Computed values

Within DFT-r2SCAN, silver incorporated on the ruthenium sublattice (Ag_Ru) in Ti6RuCo3Cu2 intermetallic [#99] (substituted fraction x = 1/4) (remark: doubtful) is found to have a substitutional energy of 2.48 eV. Cu substituting for Ru in W2RuNi [P4/mmm] (1 in 8) was studied in r²SCAN+SOC, where its substitutional energy equals 0.96 eV.